crystal, space group, method, result
In₃AlSb₃N, "R3m, #160", r2SCAN, ρ 5.661 g/cm³; average distance from each atom to its closest neighbor 2.344 Å; lattice constant a 8.555 Å; lattice parameter c 10.42 Å; average In nearest-neighbor distance 2.297 Å; average Al nearest-neighbor distance 1.895 Å
SiGe3N4O2, P1, PBE, ρ 4.052 g/cm³; average distance from each atom to its closest neighbor 1.746 Å; lattice constant a 5.103 Å; cell length b 5.475 Å; lattice parameter c 5.480 Å; average distance from Ge to its 4 nearest neighbors 1.829 Å